Formula & Symmetry & Case & Theory & Remark & Result \\
\hline
Ga₃AlP₃Sb & Amm2 & neutral Sb on the Al site, 32-atom cell, μi = μi(pure element) & SevenNet-l3i5 (machine-learned potential) & - & defect formation energy 1.66 eV \\
Mg2Ga2S5 & P-3m1 & sheet, 2 layers & r2SCAN+D3(BJ) & - & cleavage energy 0.28 J/m² \\
Rh2WO6 & P42/mnm & (001) surface, 18.0 Å film & r2SCAN+SOC & - & electron affinity 4.23 eV \\
MnCu₄S₅(100) & I-4 & 4.0 Å thick film & HSE06 & - & net moment 0.25 μB per atom \\
Nb2WCo9 & R3m & neutral Co vacancy (site 3 of 3), 36-atom cell & PBEsol & - & density of states within about 0.4 eV of the Fermi level 1.004 states/eV per atom \\
CsRh₂As₂(101) & I4/mmm & 3.8 Å thick film & SevenNet-l3i5 (machine-learned potential) & - & surface energy 0.66 J/m² \\
HfTaNb2Ni4Si8 & I4mm & - & MACE-MPA-0 (machine-learned potential) & - & shear modulus (Hill average) 97.29 GPa; Young's modulus (Hill average) 244.7 GPa; highest zone-centre vibration of the computed cell 383.2 cm⁻¹; energy of mixing from HfNbNi2Si4 and TaNbNi2Si4 in the P4mm structure -1.050 meV/atom; Poisson's ratio (Hill average) 0.257; longitudinal speed of sound in a polycrystal 6.370 km/s \\
Rb₂CaMgSb₂ & P-4m2 & neutral Mg on the Ca site, 24-atom cell, μi = μi(pure element) & HSE06 & doubtful: it includes the strain energy of another functional's geometry & defect formation energy 0.75 eV \\